{"formula": "Mg2TiAl intermetallic", "sg": "P4/mmm, #123", "xc": "rSCAN", "energy of formation [eV per atom]": -0.09}
{"formula": "TaMo2Cu6Al3 intermetallic", "sg": "Cmmm, #65", "xc": "hybrid DFT (HSE06)", "energy of formation [eV per atom]": -0.03}
{"formula": "Ru5Ge2Si3", "sg": "P4/mmm, #123", "xc": "rev-vdW-DF2", "energy of formation [eV per atom]": -0.44}
{"formula": "platinum ruthenium nickel silicide (PtRuNi2Si2)", "sg": "P4mm, #99", "xc": "optB88-vdW", "remark": "doubtful: it includes the strain energy of another functional's geometry", "energy of formation [eV per atom]": -0.47}
{"formula": "indium gallium aluminum antimonide (InGa2Al3Sb6)", "sg": "P3m1, #156", "xc": "hybrid DFT (HSE06)", "energy of formation [eV per atom]": -0.24}
{"formula": "Nb3Ta3As3SbP2", "sg": "C2, #5", "xc": "optPBE-vdW", "energy of formation [eV per atom]": -0.54}
{"formula": "K3Rb3TeS2Se3", "sg": "R3, #146", "xc": "DFT (r2SCAN)", "energy of formation [eV per atom]": -1.09}
{"formula": "In2AsAlSb4", "sg": "Pm, #6", "xc": "optB88-vdW", "energy of formation [eV per atom]": 0.01}